| Crystal | Symmetry | System | Method | Remark | Result |
|---|---|---|---|---|---|
| BeAg₂F₄ | I4̄2m | - | OFR2 | - | median energy of optical transitions 8.878 eV |
| Ag4C4N4Te3S | Pm | +1.5% biaxial strain in the (001) plane | r2SCAN | - | median energy of optical transitions 5.616 eV |
| K₂Li₄SbAs | Pmm2 | +0.75% biaxial strain in the (001) plane | r2SCAN | - | median energy of optical transitions 3.972 eV; strain energy 0.216 meV atom⁻¹; average in-plane stress (tensile positive) 0.392 GPa |
| SnPb₅O₈ | P1̄ | - | MVS | - | median energy of optical transitions 5.961 eV |
| CaAgSb | Pnma | +1% biaxial strain in the (001) plane | r2SCAN | - | median energy of optical transitions 2.912 eV; strain energy 1.235 meV atom⁻¹; average in-plane stress (tensile positive) 0.800 GPa |
| Al₂SSeTe | P1 | P1 order with 52% unlike pairs | r²SCAN50 | - | median energy of optical transitions 8.847 eV |
| Ca₃CdO₄ | Pmmm | - | BLYP | - | median energy of optical transitions 8.047 eV |
| CaSbO₃ | R3̄ | on the lattice of CaBiO3 | r2SCAN | - | median energy of optical transitions 5.777 eV |
| Rb₃CoH₆ | Fm3̄m | - | optB86b-vdW | - | median energy of optical transitions 6.121 eV |
| Pb₃Cl₂Br₄ | P3̄m1 | on the lattice of Sn3Cl2Br4 | LDA | - | median energy of optical transitions 5.234 eV |
| Kr | Fm3̄m | at 6 GPa | LDA | - | median energy of optical transitions 12.05 eV |
| SbP3 | R3 | - | OFR2 | - | median energy of optical transitions 2.042 eV |
| Li₈TeSe₃O₁₆ | P2 | - | r2SCAN | - | median energy of optical transitions 10.03 eV |
| chalcopyrite CuBSe2 | I-42d | +1% biaxial strain in the (100) plane | TASK | - | median energy of optical transitions 5.990 eV |
| Na₂TeF₆ | P3̄1c | - | PBEsol | - | median energy of optical transitions 7.830 eV; E − E(P312 ordering) -1.523 meV atom⁻¹ |
| La₇YO₁₂ | Pm | at 6 GPa | PBEsol | - | median energy of optical transitions 8.219 eV |
| SbOCl | P4/nmm | on the lattice of SbOBr | r²SCAN+D4 | - | median energy of optical transitions 5.951 eV |
| chalcopyrite MgSiAs₂ | I4̄2d | +2.25% shear strain between [100] and [001] | PBEsol | - | median energy of optical transitions 3.854 eV; strain energy 1.517 meV atom⁻¹; τ_shear 0.923 GPa |
| Ga₄TiO₈ | C2/m | +1.5% shear strain between [001] and [010] | PBEsol | - | median energy of optical transitions 7.578 eV; strain energy 0.617 meV atom⁻¹; τ_shear 1.174 GPa |
| Sn₃HfS₃Se₅ | P3m1 | +2% biaxial strain in the (0001) plane | r²SCAN+rVV10 | - | median energy of optical transitions 4.744 eV; strain energy 8.569 meV atom⁻¹; average in-plane stress (tensile positive) 2.714 GPa |
| Li₂CuSbS₄ | Pc | +1% biaxial strain in the (001) plane | r2SCAN | - | median energy of optical transitions 5.037 eV; strain energy 0.928 meV atom⁻¹; average in-plane stress (tensile positive) 0.746 GPa |
| KAuS₂O₈ | P1̄ | - | r2SCAN | - | median energy of optical transitions 8.859 eV |
| Ga2Al4As3Sb3 | P3m1 | - | TASK | - | median energy of optical transitions 4.920 eV |
| CdGeZn₂O₄ | P2/m | - | vdW-DF2 | - | median energy of optical transitions 5.065 eV |
| PICl₆ | P4̄2₁m | - | TASK | - | median energy of optical transitions 10.38 eV |
| ScHSSe | Cmc2₁ | +3% biaxial strain in the (010) plane | rev-vdW-DF2 | - | median energy of optical transitions 4.420 eV; strain energy 11.80 meV atom⁻¹; average in-plane stress (tensile positive) 2.877 GPa |
| Sr₂SeI₂ | P3̄m1 | on the lattice of Sr2TeI2 | DD-r²SCANH | doubtful: the result may have an error that comes from the set-up or the analysis | median energy of optical transitions 8.461 eV |
| YScO₃ | Pnma | -3% uniaxial strain along [001], other dimensions held | r2SCAN | - | median energy of optical transitions 9.112 eV; strain energy 11.12 meV atom⁻¹; uniaxial stress (+ tensile, − compressive) -9.220 GPa |
| C₂N₂S | Cmce | - | r²SCAN+D3(BJ) | - | median energy of optical transitions 7.743 eV |
| BaAs₃ | P2₁/c | - | r2SCAN | - | median energy of optical transitions 3.528 eV |
| SiI₄ | I4̄3m | - | HSE06+BSE | - | median energy of optical transitions 6.991 eV |
| SrPbHf2O6 | Imm2 | -1.5% biaxial strain in the (100) plane | PBEsol | - | median energy of optical transitions 6.888 eV; strain energy 7.092 meV atom⁻¹; average in-plane stress (tensile positive) -5.468 GPa |